{"compound": "luzonite-type Ga₀.₇₅Al₀.₂₅As", "system": "point defect Sn(As), an ordered alloy", "method": "DD-RSH-CAM", "r_min(Sn–Ga), charge state q = +1 [Å]": 2.60, "magnitude of the Sn displacement from its lattice site for defect charge +1 [Å]": 0.06, "r_min(Sn–Ga), charge state q = 0 [Å]": 2.57, "magnitude of the Sn displacement from its lattice site for defect charge 0 [Å]": 0.08, "r_min(Sn–Ga), charge state q = -1 [Å]": 2.55, "magnitude of the Sn displacement from its lattice site for defect charge -1 [Å]": 0.02}